DFT results

crystal & symmetry & system & theory & remark & result \\
\hline
a-In-Ga-O (cation ratio In:Ga = 1:1) & - & Ga atom (bonded to 5 O at 1.82 to 2.17 Å), defect-free, melt-quenched sample 5 & HSE06 on r2SCAN geometries & such values missed their lab check; a learned potential made the glass & quadrupole coupling C_Q of ⁷¹Ga -32.7 MHz \\
O vacancy near the interface between amorphous HfO2 and monolayer WSe2, HfO2 on top & - & d = 2.0 Å from interface 1 into a-HfO2, local coordination 3 × Hf & HSE06+D3(BJ) & one site in one model; the defect moves or rebonds away from this site; includes a wider rearrangement of the stack; a lower structure may be missing; this method missed its lab check & effective correlation energy U (charge +1) -0.47 eV \\
pristine RuAl(110) & - & ordered monolayer of the phosphonic acid C2H7O3P (R-PO(OH)2 → RPO3H* + ½ H2, R = ethyl), Γ = 3.99 molecules nm⁻², 1/cell & r2SCAN+rVV10 on rev-vdW-DF2 geometries & this kind of calculation missed its lab check; r2SCAN+rVV10's magnetism here may be an artefact; such changes were mostly too negative & change in work function on coating -1.18 eV \\
Hf & P63/mmc & Ge solute & optB86b-vdW on r2SCAN geometries & the same calculation in r2SCAN missed its lab check on differences between solutes & equilibrium activation energy of diffusion by vacancies, from its most stable site 2.99 eV \\
gaseous RhCl3F3 & - & - & ωB97X-D3(BJ) & a ground state's spin is unsure; a species has a lower, rearranged form & dipole moment 2.00 D \\
TiN & Fm-3m & Cd migration by the vacancy mechanism, on N's site, paired with a vacancy of N & DFT-r2SCAN & - & Bader charge of Cd (in the lowest state) -0.74 e; magnetic moment of Cd (in the lowest state) 0 μB; relaxation volume (in the lowest state) 17.3 Å³; shortest Cd-Ti distance (in the lowest state) 2.36 Å; shortest Cd-N distance (in the lowest state) 2.93 Å \\
rhombohedral InGaZnO4 (R3m) with Br substituting for 2.78% of the O (1.4×10²¹ dopants per cm³) & - & Ga, Zn in separate layers, ordered array of neutral dopants, site adjacent to 1 Ga and 3 Zn atoms, undoped-host r2SCAN cell, site point group Cs, SOC off & TASK on r2SCAN geometries & not checked against measurements & shift of the valence band edge on doping (aligned at the host's cores) -0.181 eV; spectral weight kept by the valence band edge 83 %; share of the valence band edge on Br 2.6 %; shift of the conduction band edge on doping (aligned at the host's cores) -0.076 eV; spectral weight kept by the conduction band edge 97 %; share of the conduction band edge on Br 0.8 % \\
gaseous Re(OOH)Cl4 & - & - & PBE0-D3(BJ)//ωB97X-D3(BJ) & the singlet is spin-contaminated, so the true gap may be twice this; strong spin-orbit coupling is left out & energy of the singlet relative to the triplet 30.2 kJ/mol \\
amorphous Ga-Zn oxide (Ga:Zn = 2:1) & - & Ga atom (bonded to 4 O; 3.20 Å from the defect) at interstitial H (charge -1; as a hydroxyl; nearest metals Ga at 2.4 Å, Zn at 2.6 Å, Zn at 2.7 Å, Zn at 3.1 Å and Ga at 3.2 Å) & DFT-r2SCAN & not checked against measurements; a learned potential made the glass; metals trap two of the electrons; without the cell's charged background, about 0.2 eV higher per unit of positive charge; with the core hole its sign may differ & initial-state Ga 1s binding-energy shift (relative to its element's mean in the defect-free film) 0.14 eV; initial-state Ga 1s binding-energy shift (relative to the same atom without the defect) 0.05 eV \\
initially bare wurtzite ZnO(10-10) after replacing 3.0 O per nm² by 2 Br apiece & - & removal of one surface atom as ZnBr2(g), surface unit cell of 1.34 nm² & RPBE//r2SCAN+rVV10 & not checked against measurements; a rebuilt layer, which a real surface needn't reach; an upper bound & removal energy (at the easiest site found, with any ligands taken from the surface) 0.92 eV \\
AlN & - & substitutional B on the Al site complexed with substitutional Ca on the Al site, charge +1, spin 1, about C1 symmetry, nucleus: Al with 4 N at 1.84 to 1.92 Å, 1.88 Å from the atom with the most spin & r2SCAN on HSE06 geometries & the isotropic part lacks core polarization & isotropic ²⁷Al hyperfine coupling a -26.0 MHz; axial ²⁷Al hyperfine coupling b (A∥ = a + 2b) 0.82 MHz \\
COOH on the Al/Cu-terminated (101) facet of the θ phase of CuAl2 & - & - & rev-vdW-DF2 & this method missed its lab check & formation energy (against H2O(g), CH4(g) and H2(g)) 1.31 eV \\